Simulation summary

At the r2SCAN level, polar orthorhombic (Pca21) HfO₂ with Sc on 12.5% of the cation sites and compensating vacancies on 3.12% of the O sites ((001) epitaxial film, biaxial strain of +2%, alloy modelled by one Hf₂₈Sc₄O₆₂ SQS, spatially uniform switching via a tetragonal structure) (remark: not checked against measurements; the tetragonal structure is distorted) shows an energy offset of the reversed-polarization state from the starting state, without dopant migration of 37.8 meV per formula unit and a Ps = ΔP/2 along the c axis of 40.9 μC cm⁻².

According to PBEsol, polar orthorhombic (Pca21) ZrO₂ with Ba on 6.25% of the cation sites and W on 6.25% of the cation sites (stress-free, single Zr₂₈Ba₂W₂O₆₄ special quasirandom structure, collective polarization reversal through the nonpolar tetragonal intermediate) (remark: not checked against measurements; the tetragonal structure is distorted) has an energy offset of the reversed-polarization state from the starting state, without dopant migration of -15.6 meV per formula unit and a Ps = ΔP/2 along the c axis of 43.6 μC cm⁻².

At the r2SCAN level, polar orthorhombic (Pca21) ZrO2 with Ti on 12.5% of the cation sites ((111) film at +2% biaxial strain, one quasi-random Zr28Ti4O64 cell, uniform polarization reversal with the polar and spacer layers swapping roles) (remark: not checked against measurements; the polar phase is strongly distorted) shows an energy offset of the reversed-polarization state from the starting state, without dopant migration of -1.5 meV per formula unit and a Ps = ΔP/2 along the c axis of 28.7 μC cm⁻².

According to r2SCAN, polar orthorhombic (Pca21) HfO₂ with Sc on 6.25% of the cation sites and compensating vacancies on 1.56% of the O sites ((001) epitaxial film, biaxial strain of -1%, alloy modelled by one Hf₃₀Sc₂O₆₃ SQS, spatially uniform switching via a tetragonal structure) (remark: not checked against measurements) has an energy offset of the reversed-polarization state from the starting state, without dopant migration of 6.1 meV per formula unit and a Ps = ΔP/2 along the c axis of 51.7 μC cm⁻².

At the r2SCAN level, nitrogen-doped polar orthorhombic HfO₂ (space group Pca2_1), N on 3.12% of anion sites, compensating V_O on 1.56% of O sites ((001)-oriented film under -2% in-plane biaxial strain, Hf₃₂O₆₁N₂ cell, homogeneous switching through the tetragonal structure) (remark: not checked against measurements) shows an energy offset of the reversed-polarization state from the starting state, without dopant migration of 16.4 meV per formula unit and a Ps = ΔP/2 along the c axis of 54.6 μC cm⁻².

According to r2SCAN, polar orthorhombic (Pca21) ZrO₂ with Zn on 6.25% of the cation sites and W on 6.25% of the cation sites (at zero stress, one Zr₂₈Zn₂W₂O₆₄ SQS realization, spatially uniform switching, roles of polar and spacer layers exchanged) (remark: not checked against measurements) has an energy offset of the reversed-polarization state from the starting state, without dopant migration of 7.2 meV per formula unit and a Ps = ΔP/2 along the c axis of 47.5 μC cm⁻².

According to LDA, Ce-doped polar orthorhombic HfO₂ (Pca2₁) with Ce on 12.5% of cation sites (Hf₂₈Ce₄O₆₄ SQS (one configuration), (111) film strained biaxially by +2%, collective polarization reversal with role reversal of polar and spacer layers) (remark: not checked against measurements) has an energy offset of the reversed-polarization state from the starting state, without dopant migration of 6.1 meV per formula unit and a Ps = ΔP/2 along the c axis of 46.6 μC cm⁻².